DFT results

We ran LDA (VWN) on Mn₂OS (R-3m) (no spin) and found that its density of states within about 0.4 eV of the Fermi level is 1.175 states/eV per atom.
We ran PBE+D3(BJ) on S₃SeSn₂ (P-6m2) and found that its density of states within about 0.4 eV of the Fermi level is 0.349 states/eV per atom.